First-principles data

According to MACE-MPA-0 (machine-learned potential), Bi2TiAlO6 (space group Amm2) has a mean atomic volume of 12.6 Å³ per atom.